Computed values

PBEsol gives AlWCN (#156) a density of states within about 0.2 eV of the Fermi level of 0.244 states/eV per atom, a mean Fermi velocity of 4.007 10⁵ m/s, a Drude plasma energy (mean over directions) of 3.058 eV, a Drude plasma energy (in the basal plane) of 3.055 eV, a Drude plasma energy (along c) of 3.064 eV and a resistivity times mean free path, ρλ (mean over directions) of 23.04 10⁻¹⁶ Ω m².
WC predicts that a sheet of TaWTe4 (+1.5% biaxial strain in its plane) has a density of states within about 0.2 eV of the Fermi level of 0.660 states/eV per atom.